Calculated properties

r²SCAN run on Hf3Cu2Al3 in Cmcm finished: imaginary part of the dielectric constant due to interband transitions at 0.5 eV = 83, imaginary part of the dielectric constant due to interband transitions at 0.75 eV = 39, imaginary part of the dielectric constant due to interband transitions at 1 eV = 31, imaginary part of the dielectric constant due to interband transitions at 1.25 eV = 29, imaginary part of the dielectric constant due to interband transitions at 1.5 eV = 21, imaginary part of the dielectric constant due to interband transitions at 2 eV = 15
r²SCAN run on Ca2IrCu3Ge4 in P-4m2, #115 finished: imaginary part of the dielectric constant due to interband transitions at 0.5 eV = 48, imaginary part of the dielectric constant due to interband transitions at 0.75 eV = 33, imaginary part of the dielectric constant due to interband transitions at 1 eV = 36, imaginary part of the dielectric constant due to interband transitions at 1.25 eV = 36, imaginary part of the dielectric constant due to interband transitions at 1.5 eV = 22, imaginary part of the dielectric constant due to interband transitions at 2 eV = 9.6
r²SCAN run on Ca2Ni3AlSi4 in P-4m2, #115 finished: imaginary part of the dielectric constant due to interband transitions at 3 eV = 11, imaginary part of the dielectric constant due to interband transitions at 5 eV = 7.2
r²SCAN run on ScPdAuGa in F-43m, #216 finished: imaginary part of the dielectric constant due to interband transitions at 0.5 eV = 87, imaginary part of the dielectric constant due to interband transitions at 0.75 eV = 36, imaginary part of the dielectric constant due to interband transitions at 1 eV = 24, imaginary part of the dielectric constant due to interband transitions at 1.25 eV = 32, imaginary part of the dielectric constant due to interband transitions at 1.5 eV = 18, imaginary part of the dielectric constant due to interband transitions at 2 eV = 8.0
r²SCAN run on LaRhGa2Si in Imm2 finished: imaginary part of the dielectric constant due to interband transitions at 3 eV = 12, imaginary part of the dielectric constant due to interband transitions at 5 eV = 11
r²SCAN run on La2NiGa12 in P4/nbm, #125 finished: imaginary part of the dielectric constant due to interband transitions at 0.5 eV = 78, imaginary part of the dielectric constant due to interband transitions at 0.75 eV = 54, imaginary part of the dielectric constant due to interband transitions at 1 eV = 43, imaginary part of the dielectric constant due to interband transitions at 1.25 eV = 39, imaginary part of the dielectric constant due to interband transitions at 1.5 eV = 30, imaginary part of the dielectric constant due to interband transitions at 2 eV = 27
r²SCAN run on SrIrAs in I4_1md, #109 finished: imaginary part of the dielectric constant due to interband transitions at 0.5 eV = 56, imaginary part of the dielectric constant due to interband transitions at 0.75 eV = 39, imaginary part of the dielectric constant due to interband transitions at 1 eV = 26, imaginary part of the dielectric constant due to interband transitions at 1.25 eV = 28, imaginary part of the dielectric constant due to interband transitions at 1.5 eV = 19, imaginary part of the dielectric constant due to interband transitions at 2 eV = 14
r2SCAN+rVV10 run on La2IrTe in R-3m finished: imaginary part of the dielectric constant due to interband transitions at 3 eV = 18, imaginary part of the dielectric constant due to interband transitions at 5 eV = 9.4
r²SCAN run on ScVFe4 in F-43m finished: imaginary part of the dielectric constant due to interband transitions at 0.5 eV = 34, imaginary part of the dielectric constant due to interband transitions at 0.75 eV = 47, imaginary part of the dielectric constant due to interband transitions at 1 eV = 43, imaginary part of the dielectric constant due to interband transitions at 1.25 eV = 37, imaginary part of the dielectric constant due to interband transitions at 1.5 eV = 43, imaginary part of the dielectric constant due to interband transitions at 2 eV = 23
r²SCAN run on Sc4RhAg in F-43m, #216 finished: imaginary part of the dielectric constant due to interband transitions at 3 eV = 12, imaginary part of the dielectric constant due to interband transitions at 5 eV = 6.1
r²SCAN run on La3Ir2Ge3 in Cmcm, #63 finished: imaginary part of the dielectric constant due to interband transitions at 0.5 eV = 60, imaginary part of the dielectric constant due to interband transitions at 0.75 eV = 40, imaginary part of the dielectric constant due to interband transitions at 1 eV = 30, imaginary part of the dielectric constant due to interband transitions at 1.25 eV = 22, imaginary part of the dielectric constant due to interband transitions at 1.5 eV = 16, imaginary part of the dielectric constant due to interband transitions at 2 eV = 15
r2SCAN+rVV10 run on rock-salt LuBi finished: imaginary part of the dielectric constant due to interband transitions at 3 eV = 14, imaginary part of the dielectric constant due to interband transitions at 5 eV = 10
r2SCAN+rVV10 run on HSeF in P1, #1 finished: imaginary part of the dielectric constant due to interband transitions at 0.5 eV = 20, imaginary part of the dielectric constant due to interband transitions at 0.75 eV = 14, imaginary part of the dielectric constant due to interband transitions at 1 eV = 11, imaginary part of the dielectric constant due to interband transitions at 1.25 eV = 9.2, imaginary part of the dielectric constant due to interband transitions at 1.5 eV = 9.3, imaginary part of the dielectric constant due to interband transitions at 2 eV = 13
r²SCAN run on Ag2Au9Sb in P4/mmm, #123 finished: imaginary part of the dielectric constant due to interband transitions at 3 eV = 9.0, imaginary part of the dielectric constant due to interband transitions at 5 eV = 5.0
r²SCAN run on YRh2In2 in P2_1/m, #11 finished: imaginary part of the dielectric constant due to interband transitions at 0.5 eV = 67, imaginary part of the dielectric constant due to interband transitions at 0.75 eV = 44, imaginary part of the dielectric constant due to interband transitions at 1 eV = 26, imaginary part of the dielectric constant due to interband transitions at 1.25 eV = 19, imaginary part of the dielectric constant due to interband transitions at 1.5 eV = 22, imaginary part of the dielectric constant due to interband transitions at 2 eV = 16
r²SCAN run on NdNi2Si2 in I4/mmm, #139 finished: imaginary part of the dielectric constant due to interband transitions at 3 eV = 9.9, imaginary part of the dielectric constant due to interband transitions at 5 eV = 8.8
r2SCAN+rVV10 run on Ba2Pd3AgSb4 in P-4m2 finished: imaginary part of the dielectric constant due to interband transitions at 0.5 eV = 52, imaginary part of the dielectric constant due to interband transitions at 0.75 eV = 39, imaginary part of the dielectric constant due to interband transitions at 1 eV = 27, imaginary part of the dielectric constant due to interband transitions at 1.25 eV = 18, imaginary part of the dielectric constant due to interband transitions at 1.5 eV = 11, imaginary part of the dielectric constant due to interband transitions at 2 eV = 7.0
r²SCAN run on wilkmanite (Ni3Se4) in C2/m finished: imaginary part of the dielectric constant due to interband transitions at 3 eV = 7.4, imaginary part of the dielectric constant due to interband transitions at 5 eV = 5.1
r²SCAN run on La2Ir4Sn3Ge in P-4m2 finished: imaginary part of the dielectric constant due to interband transitions at 0.5 eV = 39, imaginary part of the dielectric constant due to interband transitions at 0.75 eV = 35, imaginary part of the dielectric constant due to interband transitions at 1 eV = 42, imaginary part of the dielectric constant due to interband transitions at 1.25 eV = 29, imaginary part of the dielectric constant due to interband transitions at 1.5 eV = 22, imaginary part of the dielectric constant due to interband transitions at 2 eV = 16
r²SCAN run on Ba2Ag3Zn in Fmmm, #69 finished: imaginary part of the dielectric constant due to interband transitions at 3 eV = 3.3, imaginary part of the dielectric constant due to interband transitions at 5 eV = 3.2
r2SCAN+rVV10 run on Sr3Ag2Sb4 in C2/m, #12 finished: imaginary part of the dielectric constant due to interband transitions at 0.5 eV = 34, imaginary part of the dielectric constant due to interband transitions at 0.75 eV = 35, imaginary part of the dielectric constant due to interband transitions at 1 eV = 23, imaginary part of the dielectric constant due to interband transitions at 1.25 eV = 19, imaginary part of the dielectric constant due to interband transitions at 1.5 eV = 15, imaginary part of the dielectric constant due to interband transitions at 2 eV = 11
r²SCAN run on Ca2Zn2Ga3 in C2/m, #12 finished: imaginary part of the dielectric constant due to interband transitions at 0.5 eV = 61, imaginary part of the dielectric constant due to interband transitions at 0.75 eV = 38, imaginary part of the dielectric constant due to interband transitions at 1 eV = 30, imaginary part of the dielectric constant due to interband transitions at 1.25 eV = 24, imaginary part of the dielectric constant due to interband transitions at 1.5 eV = 26, imaginary part of the dielectric constant due to interband transitions at 2 eV = 23
r²SCAN run on CaY3Au2 in Pmc21 finished: imaginary part of the dielectric constant due to interband transitions at 3 eV = 8.1, imaginary part of the dielectric constant due to interband transitions at 5 eV = 6.4
r²SCAN run on Ir2Al8Si in C2/m finished: imaginary part of the dielectric constant due to interband transitions at 3 eV = 29, imaginary part of the dielectric constant due to interband transitions at 5 eV = 10
r²SCAN run on Ca2ScPt3Ge4 in P-4m2 finished: imaginary part of the dielectric constant due to interband transitions at 3 eV = 8.8, imaginary part of the dielectric constant due to interband transitions at 5 eV = 7.0
r²SCAN run on Ti2InC in R-3m, #166 finished: imaginary part of the dielectric constant due to interband transitions at 3 eV = 15, imaginary part of the dielectric constant due to interband transitions at 5 eV = 10
r²SCAN run on Zr3Ni4Si4 in Immm, #71 finished: imaginary part of the dielectric constant due to interband transitions at 0.5 eV = 57, imaginary part of the dielectric constant due to interband transitions at 0.75 eV = 33, imaginary part of the dielectric constant due to interband transitions at 1 eV = 30, imaginary part of the dielectric constant due to interband transitions at 1.25 eV = 29, imaginary part of the dielectric constant due to interband transitions at 1.5 eV = 27, imaginary part of the dielectric constant due to interband transitions at 2 eV = 19
r²SCAN run on Hf5ZrZn4 in P4/mmm finished: imaginary part of the dielectric constant due to interband transitions at 0.5 eV = 42, imaginary part of the dielectric constant due to interband transitions at 0.75 eV = 42, imaginary part of the dielectric constant due to interband transitions at 1 eV = 40, imaginary part of the dielectric constant due to interband transitions at 1.25 eV = 26, imaginary part of the dielectric constant due to interband transitions at 1.5 eV = 25, imaginary part of the dielectric constant due to interband transitions at 2 eV = 25
r²SCAN run on NiPtSi2 in P4mm, #99 finished: imaginary part of the dielectric constant due to interband transitions at 0.5 eV = 12, imaginary part of the dielectric constant due to interband transitions at 0.75 eV = 19, imaginary part of the dielectric constant due to interband transitions at 1 eV = 24, imaginary part of the dielectric constant due to interband transitions at 1.25 eV = 24, imaginary part of the dielectric constant due to interband transitions at 1.5 eV = 19, imaginary part of the dielectric constant due to interband transitions at 2 eV = 21
r²SCAN run on Sr2Au7Bi in P-4m2, #115 finished: imaginary part of the dielectric constant due to interband transitions at 0.5 eV = 76, imaginary part of the dielectric constant due to interband transitions at 0.75 eV = 49, imaginary part of the dielectric constant due to interband transitions at 1 eV = 35, imaginary part of the dielectric constant due to interband transitions at 1.25 eV = 25, imaginary part of the dielectric constant due to interband transitions at 1.5 eV = 20, imaginary part of the dielectric constant due to interband transitions at 2 eV = 13
r²SCAN run on NdOs2Si2 in I4/mmm, #139 finished: imaginary part of the dielectric constant due to interband transitions at 0.5 eV = 47, imaginary part of the dielectric constant due to interband transitions at 0.75 eV = 29, imaginary part of the dielectric constant due to interband transitions at 1 eV = 19, imaginary part of the dielectric constant due to interband transitions at 1.25 eV = 13, imaginary part of the dielectric constant due to interband transitions at 1.5 eV = 12, imaginary part of the dielectric constant due to interband transitions at 2 eV = 9.6
r²SCAN run on ScHfRuRh in P4mm, #99 finished: imaginary part of the dielectric constant due to interband transitions at 3 eV = 11, imaginary part of the dielectric constant due to interband transitions at 5 eV = 14